{"formula": "Si-Si bond cleavage in SiH(OH)2-SiH3 (a cluster model of silicon) by NH2O⁻ in aqueous solution", "case": "associative pathway, 3 additional explicit waters, etchant concentration 1 mol/L", "xc": "B3LYP-D4/C-PCM", "remark": "this method missed its lab check", "Gibbs free energy increase at 25 °C between the two points that define the ωB97M-V barrier [kJ/mol]": 45.7}
{"formula": "unpassivated Si(100) reconstructed into asymmetric dimers with p(2×2) periodicity", "case": "band of the antisymmetric deformation of CH3 bonded to N (mixed with the bend of CH bonded to two C and Hf; 12 modes per cell) at the reacting site after the step HfCp(NMe2)3 → Hf(C5H5)(NMe2)2* + NMe2*, simulation cell of 1.2 nm²", "xc": "DFT (PBEsol)", "remark": "the product may have lower forms", "mean harmonic wavenumber weighted by IR intensity [cm^-1]": 1406}
{"formula": "amorphous gallium zinc oxide with an atomic Ga:Zn ratio of 2:1", "case": "O atom (neighbours Ga at 1.86 Å (which has 4 O), Zn at 2.01 Å (4 O), Zn at 2.06 Å (4 O), Zn at 2.15 Å (4 O); 2.42 Å from the defect) at an O vacancy (charge +2; the missing O was bonded to 2 Ga and 1 Zn; nearest metals Zn at 1.9 Å, Ga at 2.5 Å, Ga at 2.8 Å, Ga at 2.8 Å and Ga at 3.2 Å)", "xc": "LAK with a full core hole on r2SCAN geometries", "remark": "such values missed their lab check; a learned potential made the glass", "shift in the O K-edge absorption threshold with respect to the same atom without the defect [eV]": 0.07, "change in oxygen K-edge X-ray absorption centroid energy from that of the same atom without the defect [eV]": -0.55}
{"formula": "β-Ga2O3 (C2/m) with Ta on 8.33% of the Ga sites (3.2×10²¹ cm⁻³)", "case": "periodic array of neutral dopants, site beside 6 O, at the undoped r2SCAN lattice, site symmetry m, no spin-orbit coupling", "xc": "TASK on r2SCAN geometries", "remark": "not checked against measurements; dopant states pin the Fermi level, so the carrier count is an estimate", "band velocity relative to the undoped band's (corrected for the array's band folding, conduction band, at the level that 0.5 electrons per dopant would reach)": 0.95, "spectral weight kept by the unfolded band (conduction band, at the level that 0.5 electrons per dopant would reach) [%]": 86, "share of the band on Ta (conduction band, at the level that 0.5 electrons per dopant would reach) [%]": 7.3, "share of the band on the replaced atom before doping (conduction band, at the level that 0.5 electrons per dopant would reach) [%]": 4.2}